Calculated properties

subsurface interstitial N under the Si-terminated NbSi2(10-12) surface, the most weakly bound atom of an adsorbed layer of 4.9 N atoms/nm² (5 per cell), with the others left on the surface, most stable site 2.15 to 4.3 Å deep by r²SCAN+rVV10 on rescaled rev-vdW-DF2 geometries (remark: the same calculation in rev-vdW-DF2 missed its lab check on pure metals) => energy relative to N on the surface 1.63 eV
bare TiN(100) surface, ordered monolayer of the sulfonic acid C18H38O3S (R-SO3H → RSO3* + ½ H2, R = octadecyl), 4.48 molecules per nm², 2 per cell by r²SCAN+rVV10 on rev-vdW-DF2 geometries (remark: not checked against measurements) => reaction energy per molecule (from the uncoated surface and the gas, negative if favourable) -4.47 eV, work function of the uncoated surface 2.78 eV
InGaZnO4 (P2/m), Hf on In's site next to interstitial O, with its cations ordered, on the In site with 6 O neighbours at a mean 2.19 Å, net spin 1 μB at charge +2 and 0 μB at charge +1 by DD-r²SCAN (remark: such values missed their lab check) => vertical emission energy if radiative (electron capture at charge +2) 1.41 eV, vertical photoionization energy (hole release from charge +2) 2.67 eV
GaAlAs2 (P-4m2) doped with carbon to 6.8×10²⁰ cm⁻³ (6.25% of the aluminum sites), ordered alloy, periodic array of neutral dopants, at the undoped r2SCAN lattice, no spin-orbit coupling by LAK on r²SCAN geometries (remark: not checked against measurements) => calculated mean energy of the minority-spin impurity band in the gap (above the valence band edge) 1.59 eV, calculated bottom of the minority-spin impurity band in the gap (above the valence band edge) 1.25 eV, calculated top of the minority-spin impurity band in the gap (above the valence band edge) 1.70 eV, filling of the minority-spin impurity band in the gap 2 %, share on C of the minority-spin impurity band in the gap 20 %, share on C's neighbors of the minority-spin impurity band in the gap 35 %
clean (-111) face of ZrO2 in the monoclinic phase, surface Zr atom (bonded to 6 O, and to F of the adsorbate; 1.6 Å below the adsorbate-free surface's top heavy atom; one of 3 alike) beside the adsorbed product of the step WF5* → WF4* + F* (earlier: WF6 dissociates at its bond to F), coverage 0.75 per nm² by PBEsol ΔSCF on r²SCAN+rVV10 geometries (remark: its lab check passed, but had no case like this; its calibration, in a metal, may not carry over; the product may have lower forms; less sure for a transition metal in a compound) => core-level Zr 3d5/2 binding energy (from the vacuum level of the adsorbate-free surface, calibrated to one measured line) 186.71 eV
ZnTe (F-43m), vacancy of Zn, net spin 0 μB at charge 0 and 1 μB at charge -1 by DD-r²SCAN (remark: the spin is unsure; one vibration describes it poorly; such barriers missed their lab check, and real ones can be far lower) => classical capture barrier from the configuration-coordinate curves (electron capture at charge 0) 0.20 eV
hexagonal titanium (P6_3/mmc, hexagonal), Cd solute atom at an Ti lattice site near the I2 SF on (0001) by r2SCAN (remark: not checked against measurements; this method probably overstates the magnetism) => segregation energy (on the site nearest the fault plane, negative if bound) -0.365 eV
Ga vacancy near the interface of SiO2 on polar GaN, 0.6 Å into the GaN from interface 1, the Ga face, (0001), of GaN against SiO2, at a site bonded to 3 N + 1 O, Fermi level at the VBM of GaN, against α-Ga by HSE06 (remark: one site in one model; includes a wider rearrangement of the stack; the carrier is trapped on other atoms nearby; a hybrid's energy for a metal is a doubtful reference; not checked against measurements) => formation energy (charge +2) 2.28 eV, formation energy (charge 0) 6.01 eV